Computed values

Calculations on Sc3GaAl2N6 [Cm] (on the lattice of Sc3InAl2N6) with DFT-PBEsol yield a computed band gap of 2.52 eV.

Calculations on tetragonal BaFe2As2 [I4/mmm] (+1% biaxial strain in the (001) plane) with DFT-PBEsol yield a density of states within about 0.2 eV of the Fermi level of 0.572 states/eV per atom, an energy relative to the unstrained cell of 1.405 meV/atom and a mean in-plane stress, positive in tension of 1.317 GPa.

Calculations on orthorhombic strontium lead titanium oxide (SrPbTi<sub>2</sub>O<sub>6</sub>) [No. 25] (under 4 GPa pressure) with DFT-PBE yield a volume of 12.3 Å³ per atom.

Calculations on SrTiO2Se [Pmm2] with DFT-PBEsol yield a density of 4.710 g/cm³, a mean distance to the nearest neighbour of 2.178 Å, a lattice constant a of 3.817 Å, a lattice constant b of 4.899 Å, a lattice constant c of 4.647 Å and a mean distance from the Sr site to its 2 nearest neighbours of 2.982 Å.

With GLLB-SC, we obtain for HfS2 [Fd-3m] (-1% biaxial strain in the (111) plane) a computed band gap of 1.54 eV. When HfS2 (P-3m1) is measured, the band gap is 1.96 eV (n-type).

Calculations on gray antimony (Sb) (uniaxial [1-100] strain of -2.25%) with DFT-r2SCAN yield a lowest optical phonon at the zone centre (negative if imaginary) of 105.6 cm⁻¹.

Calculations on rhombohedral CuCo<sub>3</sub> intermetallic [No. 166] with PET-OMat-S (machine-learned potential) yield a formation energy of 0.07 eV per atom.

Calculations on orthorhombic Si<sub>7</sub>C<sub>6</sub>Ge [No. 44] with PET-OMat-S (machine-learned potential) yield a bulk modulus of 174 GPa.

Calculations on ZrPtS2Se2 [Pm] with PBE+D3(BJ) yield a formation energy of -0.89 eV per atom.

With DFT-PBEsol, we obtain for rhombohedral In<sub>5</sub>Sn intermetallic [No. 155] (-2% equibiaxial strain in (0001)) a volume of 26.0 Å³ per atom.

Calculations on WTi₂ReS₈ [P6̄m2] with PBE+D3(BJ) (remark: doubtful: the average over energy may be far from the value at the Fermi level itself, and can even change the other way) yield a density of states within about 0.4 eV of the Fermi level of 0.368 states/eV per atom and a spin polarisation near the Fermi level of 12.37 %.

Calculations on HfTiSi2O8 [I-4m2] (+1.2% biaxial strain in the (001) plane) with DFT-PBE yield a hole mass (harmonic mean over directions) of 2.198 m_e and a mean in-plane stress, positive in tension of 3.879 GPa.

With DFT-PBE, we obtain for Ag3Na5O4 [I4/mmm] (on the lattice of In3Na5O4) a mean distance to the nearest neighbour of 2.287 Å and a mean distance from the Ag site to its 2 nearest neighbours of 2.204 Å.

Calculations on a 2D slab of InSe (indium monoselenide) (uniaxial ΔL/L<sub>0</sub> = +0.8% along the in-plane direction orthogonal to a shortest lattice vector) with DFT-PBEsol yield an ionization energy of 5.99 eV.

Calculations on triclinic lithium gallium molybdenum oxide (LiGaMo<sub>2</sub>O<sub>8</sub>) [No. 2] ((010) plane strained biaxially by -3.6%, remaining dimensions unchanged) with DFT-r2SCAN (remark: doubtful: two programs disagree under PBEsol) yield a hole mass (harmonic mean over directions) of 4.730 m_e.

Calculations on double hexagonal close-packed magnesium metal (relaxed from P63/mmc) with DFT-PBEsol yield a lattice constant a of 3.190 Å, a lattice constant c of 10.25 Å, a density of 1.787 g/cm³, a mean distance to the nearest neighbour of 3.156 Å and a shortest distance from Mg to another atom of 3.156 Å. Experiment gives Mg (hcp, P63/mmc) a density of 1.738 g/cm³ (293 K).